First-principles data

melt-quenched amorphous InGaZnO4 (quench rate 3 K/ps), O atom (bonded to 2 In and 1 Ga; to 2 In, 1 Ga and 1 Zn without the defect; 3.67 Å from the defect) at interstitial H (charge +1; as a hydroxyl; nearest metals Zn at 2.3 Å, Ga at 2.4 Å, In at 2.5 Å, In at 2.8 Å and Zn at 3.0 Å) by HSE06 on r2SCAN geometries (remark: such values missed their lab check; a learned potential made the glass; includes a lasting rearrangement of the glass) => ¹⁷O quadrupole coupling constant (C_Q) 5.53 MHz